Simulation summary

Within r2SCAN on r2SCAN+rVV10 geometries, the reaction Si-O + H2O → Si-OH + H-O of one molecule with one Si-O bond in amorphous TiSi₂O₆ network (at one 1.64 Å bond picked for a low product, with the attacked Si bonded to 4 O, and the leaving O to 1 Si and 1 Ti at an angle of 140° to the bond) (remark: not checked against measurements; a learned potential made the glass; other bonds change too; the search is unsure in glasses with a metal) is found to have an energy of the molecule beside the bond before it reacts (relative to the free gas and the empty glass) of -0.85 eV.

Within r2SCAN on r2SCAN+rVV10 geometries, the reaction Ge-Se + NH3 → Ge-NH2 + H-Se of one molecule with one Ge-Se bond in amorphous GeSe₂ network (at one 2.4 Å bond picked as typical, with the attacked Ge bonded to 4 Se, and the leaving Se to 2 Ge at an angle of 101° to the bond) (remark: not checked against measurements; a learned potential made the glass) is found to have an energy of the molecule beside the bond before it reacts (relative to the free gas and the empty glass) of 0.60 eV.

The reaction Si-O + CH3OH → Si-OCH3 + H-O of one molecule with one Si-O bond in amorphous SiO2 with one OH group to six Si (modelled as Si36O75H6) (at one 1.61 Å bond picked for a low product, with the attacked Si bonded to 4 O, and the leaving O to 2 Si at an angle of 141° to the bond) was studied in r2SCAN+rVV10 (remark: not checked against measurements; the glass is a bond-switching model), where its energy of the molecule beside the bond before it reacts (relative to the free gas and the empty glass) equals -0.34 eV.

The reaction Si-C + HBr → Si-Br + H-C of one molecule with one Si-C bond in hydrogenated amorphous silicon carbide (SiC:H) with 42% H (modelled as Si40C44H60) (at one 1.88 Å bond picked as typical, with the attacked Si bonded to 4 C, and the leaving C to 2 H and 2 Si at angles of 107°, 108° and 111° to the bond) was studied in PBE0-D3(BJ) on r2SCAN+rVV10 geometries (remark: not checked against measurements; the glass is a bond-switching model), where its energy of the molecule beside the bond before it reacts (relative to the free gas and the empty glass) equals -0.36 eV.